[HSE06 hybrid DFT] ordered Sn₀.₅Ge₀.₅Se [P4/mmm] (remark: doubtful: it includes the strain energy of another functional's geometry): SnSe–GeSe mixing energy (Fm-3m endmembers as reference) = -5.279 meV/atom